Calculated properties

B2GP-PLYP-D3(BJ)//ωB97X-D3(BJ) predicts that gaseous Ni(EtCp)H (name: (ethylcyclopentadienyl)hydridonickel) (remark: not checked against measurements; the double hybrid and the other functionals disagree; an electronic state is unsure) has a vertical electron affinity of 1.65 eV.

ωB97M-V//ωB97X-D3(BJ) predicts that gaseous GeBr2I (name: dibromoiodogermyl radical) (remark: not checked against measurements; probably a little low, as the bonds to iodine come out too short) has a vertical electron affinity of 3.01 eV and an anion vertical detachment energy of 4.25 eV.

ωB97M-V//ωB97X-D3(BJ) gives gaseous Mo(EtCp)(NO) (name: (ethylcyclopentadienyl)(nitrosyl)molybdenum) (remark: not checked against measurements; a ground state's spin is unsure) a vertical electron affinity of 1.02 eV and an adiabatic electron affinity of 1.29 eV.

ωB97M-V//ωB97X-D3(BJ) predicts that gaseous Sc(OMe) (name: methoxoscandium) (remark: not checked against measurements) has a vertical electron affinity of 0.22 eV and an adiabatic electron affinity of 0.42 eV.

ωB97M-V//ωB97X-D3(BJ) gives gaseous RuO2F (name: fluorodioxoruthenium) (remark: not checked against measurements; spin-contaminated) a vertical electron affinity of 2.87 eV.

ωB97M-V//ωB97X-D3(BJ) gives gaseous Pd(allyl) (name: (allyl)palladium) (remark: not checked against measurements; lacks the spin-orbit correction) a vertical electron affinity of 0.23 eV.

PBE0-D3(BJ)//ωB97X-D3(BJ) predicts that gaseous Fe(acac) (name: (acetylacetonato)iron) (remark: not checked against measurements; a ground state's spin is unsure; not a one-electron transition, so may not be a spectrum's first strong band) has a vertical electron affinity of 0.46 eV.

r2SCAN-D4//ωB97X-D3(BJ) gives gaseous n-C3F7I (name: heptafluoro-1-iodopropane) (remark: not checked against measurements) a vertical electron affinity of 0.26 eV, an adiabatic electron affinity of 1.66 eV and an anion vertical detachment energy of 2.80 eV.

r2SCAN-D4//ωB97X-D3(BJ) predicts that gaseous Ni(PF3)2 (name: bis(trifluorophosphine)nickel) (remark: not checked against measurements) has a vertical electron affinity of 0.82 eV.

B2GP-PLYP-D3(BJ)//ωB97X-D3(BJ) predicts that gaseous Ru(C2H4)(CO)2 (name: dicarbonyl(ethylene)ruthenium) (remark: not checked against measurements; an electronic state is unsure) has a vertical electron affinity of 0.73 eV.

PBE0-D3(BJ)//ωB97X-D3(BJ) gives gaseous SiFCl (name: chlorofluorosilylene) (remark: not checked against measurements) a vertical electron affinity of 0.68 eV and an anion vertical detachment energy of 1.13 eV.

CCSD(T)//ωB97X-D3(BJ) gives gaseous SiOCl2 (name: dichlorooxosilicon) (remark: not checked against measurements) a vertical electron affinity of 0.36 eV, an adiabatic electron affinity of 1.78 eV and an anion vertical detachment energy of 3.02 eV.

B2GP-PLYP-D3(BJ)//ωB97X-D3(BJ) gives gaseous WOS2 (name: oxodisulfidotungsten) (remark: not checked against measurements) a vertical electron affinity of 3.13 eV, an adiabatic electron affinity of 3.41 eV and an anion vertical detachment energy of 4.13 eV.

PBE0-D3(BJ)//ωB97X-D3(BJ) predicts that gaseous ZrOI (name: iodooxozirconium) (remark: not checked against measurements; probably a little low, as the bonds to iodine come out too short) has a vertical electron affinity of 1.46 eV and an anion vertical detachment energy of 1.59 eV.

r2SCAN-D4//ωB97X-D3(BJ) gives gaseous Cu(OH)(dmap) (name: (1-dimethylamino-2-propoxo)(hydroxo)copper) (remark: not checked against measurements; the double hybrid and the other functionals disagree) a vertical electron affinity of 0.89 eV, an adiabatic electron affinity (the anion is rearranged) of 1.56 eV and an anion vertical detachment energy (the anion is rearranged) of 2.66 eV.

PBE0-D3(BJ)//ωB97X-D3(BJ) gives gaseous SiCl2I2 (name: dichlorodiiodosilane) (remark: not checked against measurements) a vertical electron affinity of 0.41 eV, an adiabatic electron affinity of 1.61 eV and an anion vertical detachment energy of 2.79 eV.

ωB97M-V//ωB97X-D3(BJ) predicts that gaseous GaHI2 (name: hydridodiiodogallium) (remark: not checked against measurements; probably a little low, as the bonds to iodine come out too short) has a vertical electron affinity of 0.48 eV and an anion vertical detachment energy of 2.58 eV.